Simulation summary

Q: What does DFT (r2SCAN) give for neutral O in an interstitial position in Ti5Si3N [P63/mcm, No. 193] (simulation box of 36 atoms)?
A: The maximum host-atom displacement is 0.482 Å.

Task: estimate the DFT-PBEsol result for the (10-10) surface of Ba2Cu6P3 [P-62m] (20.0 Å film) (remark: doubtful: the cells may differ in a second way, such as a distortion that only some of them made, so their differences needn't come from the stated change).
Answer: density of states within about 0.2 eV of the Fermi energy 0.248 states/eV per atom

Q: What does r²SCAN0 give for ordered MgS0.25Te0.75 [Cm, No. 8]?
A: The theoretical bandgap energy is 3.60 eV.

Task: estimate the PET-OMat-S (machine-learned potential) result for MnFe2Ni4Ga [Amm2].
Answer: formation energy from the elements -0.11 eV per atom

Task: estimate the DFT (LDA) result for Sc3Zr2N4 [R-3m, No. 166].
Answer: theoretical bandgap energy 0.00 eV

Task: estimate the DFT (r2SCAN) result for a neutral Sr vacancy in Sr2Rh4NiSb3 [P-4m2] (30-atom cell).
Answer: average nearest-neighbor outward relaxation at the defect site -0.021 Å and maximum host-atom displacement 0.114 Å

Task: estimate the hybrid DFT (HSE06) result for the (010) surface of CsLiPbSe2 [C2/m] (9.0 Å film).
Answer: E_vac − E_VBM 3.96 eV

Q: What does DFT-PBEsol give for the (11-20) facet of Mo2Ru4CuAl [R-3m, No. 166] (thickness t = 8.5 Å)?
A: The work function is 4.89 eV.